DFT results

When polar orthorhombic Hf0.5Zr0.5O2 (space group Pca2_1) with 6.25% of the cations replaced by La and 3.12% of the anions replaced by F (0 GPa, Hf15Zr15La2O62F2 quasirandom supercell, single configuration) is calculated with DFT (LDA), the εr^S (static, mean) is 23.4, the static dielectric constant for E ∥ a (long axis), clamped cell is 20.2, the static relative permittivity εr along the b axis at constant strain is 25.4 and the κ along the polar axis c (static, fixed strain) is 24.7.
When Hf0.5Zr0.5O2 with the monoclinic P21/c structure, Ga acceptors on 12.5% of the cation sublattice, O-site vacancies (3.12%) providing charge compensation (0 GPa, Hf14Zr14Ga4O62 quasirandom supercell, single configuration) is calculated with DFT-HSE06, the εr^S (static, mean) is 17.8, the minimum principal value of the static relative permittivity tensor at fixed strain is 15.9, the intermediate principal clamped static permittivity ε^S is 17.8 and the largest principal static dielectric constant at fixed strain is 19.6.